DFT results

F at the fcc Cu Σ5 (310)[001] symmetric tilt GB, substituting for Cu 0.9 Å from the boundary plane, one solute atom per 0.81 nm²
functional: r²SCAN
remark: this method missed its lab check
E_seg relative to a substitutional site in bulk Cu (negative if bound): -1.10 eV